Formula; Space group; Case; Method; Result; measured
TiNiPb intermetallic; Cmcm, No. 63; -; PET-OMat-S (machine-learned potential); elastic Debye temperature 262.0 K; -
rubidium silver ruthenium chloride (RbAgRuCl6); P312, No. 149; -; r²SCAN; volume 30 Å³/atom; -
AuAl; P21/m; +1% uniaxial strain along [001]; HISS; theoretical band gap 0.0 eV; unstrained AuAl (monoclinic B31, P21/m): band gap 0 eV (metallic, no gap)
ZnLuAlSe4; I-4; -; AM05; hole mass (harmonic mean over directions) 1.406 m_e; -
Ir4Cu3Al; I4/mmm; -; GGA-PBEsol; volume 13 Å³/atom; -
Zr2MnIn; P4/mmm; at 7.5 GPa; r²SCAN; volume 19 Å³/atom; -
Mg2ScPd9 intermetallic; R-3m, No. 166; at 8 gigapascals; SOGGA11; density of states within about 0.4 eV of the Fermi level 0.614 states/eV per atom; -
Hf4GaGeSi2; P-6m2; -; OFR2; volume 19 Å³/atom; -
rubidium tin lead bromide (Rb4SnPb3Br12); I4/m, No. 87; -; GGA-PBEsol; energy of formation -1.4 eV/atom; -
CCl3F3Ge; C2/m, No. 12; -; B3PW91; theoretical smallest direct gap 6.611 eV; -
In2Al5As6Sb; R3m, No. 160; -; r²SCAN; energy of formation -0.5 eV/atom; -
Ca2Ti2As2OCl2; I4/mmm, No. 139; -; PBEsol+DMFT; "largest lasting moment of a d shell in the paramagnet 0.326 μB; largest instantaneous moment of a d shell 1.495 μB; mass enhancement of the quasiparticles 1.431"; -